DFT results

Crystal  Symmetry  Method  Remark  Mixing energy relative to AlP and AlAs in the P63mc structure [meV/atom]
orthorhombic Al3As2P  No. 36  r²SCAN  doubtful: it includes the strain energy of another functional's geometry  2.241